First-principles data

[HSE06@PBE] KBr (Pm-3m): calculated band gap = 5.23 eV; vs measured: KBr (Fm-3m): band gap 7.6 eV
[LDA] Zn3SSeTe (P3m1), +1.5% biaxial strain in the (0001) plane: calculated band gap = 0.21 eV
[HSE06@PBE] Li4SrSe2Br2 (P4/mmm), +1.5% uniaxial strain along [110], other dimensions held: calculated band gap = 3.64 eV
[PBE+D3(BJ)] HfPt2Se6 (C2/m): calculated band gap = 0.17 eV
[LAK] rock-salt aluminum arsenide (Fm-3m), under biaxial strain of +3% in the (001) plane: calculated band gap = 0.00 eV; vs measured: unstrained AlAs (F-43m): band gap 2.15 eV (300 K)
[PBE0@PBE] α-quartz silica, biaxially strained by +1.6% in the (0001) plane, cell otherwise fixed: calculated band gap = 8.19 eV; vs measured: unstrained SiO2 (quartz, P3121): band gap 9.0 eV (approximate)
[HSE06] Pb2TiZrO6 (P4/mmm), on the lattice of Pb2HfZrO6: calculated band gap = 3.36 eV
[AM05] sulfur (Pm-3m), +1.5% uniaxial deformation along [111]: calculated band gap = 0.00 eV; vs measured: unstrained S (Fddd): band gap 2.5 eV
[HSE06] Sc2TaNbO8 (P2): calculated band gap = 5.24 eV
[rev-vdW-DF2] ZnCu2O3 (P4/nmm): calculated band gap = 0.00 eV
[HSE06@PBE] InGaAlN3 (Cm): calculated band gap = 2.35 eV
[HSE06] HfZr2TiO8 (Pm), +1.2% shear deformation between [010] and [100]: calculated band gap = 3.88 eV
[AM05] ScIn2GaO6 (R3), under biaxial strain of -1.2% in the (0001) plane: calculated band gap = 2.25 eV
[GFN1-xTB (tight binding)] W2MoReS8 (P3m1), under biaxial strain of +0.8% in the (11-20) plane (remark: doubtful: it relaxed to a cell whose proportions differ from the given one's by over 8%): calculated band gap = 0.00 eV
[PBE] Mn6Cd2CN (P4/mmm): calculated band gap = 0.00 eV
[PBE] HfNb2Mo3N6 (P3m1): calculated band gap = 0.00 eV
[LAK] PdAgCuBi (P3m1): calculated band gap = 0.00 eV
[HSE06@PBE] HfSi5N8 (Pm), under biaxial strain of +1.2% in the (001) plane: calculated band gap = 4.39 eV
[mBJ] Zn2GaAl3O8 (Cm): calculated band gap = 3.76 eV
[PBE] CsI (Fm-3m), +3% biaxial strain in the (001) plane: calculated band gap = 3.73 eV; vs measured: unstrained CsI (Pm-3m): band gap 6.2 eV
[HSE06@PBE] Ga3AlAs4 (Pmm2), +1% biaxial strain in the (100) plane: calculated band gap = 1.39 eV; vs measured: Ga0.75Al0.25As (alloy, F-43m): band gap 1.81 eV (film, 300 K, direct, reflectivity)
[HSE06@PBE] tetragonal bismuth oxybromide (P4/nmm): calculated band gap = 3.07 eV; vs measured: band gap 2.75 eV (indirect)
[PBEsol] ordered AlSe0.75S0.25, two-dimensional (2D) nanosheet: calculated band gap = 1.96 eV
[HSE06@PBE] GeBi3SbS7 (P3m1), -3% biaxial strain in the (0001) plane: calculated band gap = 1.02 eV